Computed values

crystal, space group, case, theory, remark, result
PdPtSi₂, Pmc2₁, uniaxial strain ∥ [001]: -1%, rev-vdW-DF2, -, density of states N(E) averaged over approximately E_F ± 0.2 eV 0.244 states/eV per atom; energy difference ΔE with respect to the unstrained lattice 0.905 meV per atom; uniaxial stress (tension positive) -1.856 GPa
Co₆MoW, P6̄m2, -0.5% biaxial strain parallel to (0001), PET-OMat-S (machine-learned potential), -, energy difference ΔE with respect to the unstrained lattice 0.924 meV per atom; mean in-plane stress σ_∥ (positive = tensile) -2.616 GPa
MoTaS₂Se₂, P3m1, -, LDA, doubtful: it includes the strain energy of another functional's geometry, ΔH_f -0.97 eV atom⁻¹
Fe₆Sr₄SeO₁₆, Fmm2, -, PBE+U, -, largest local magnetic moment (spin contribution) 4.210 Bohr magnetons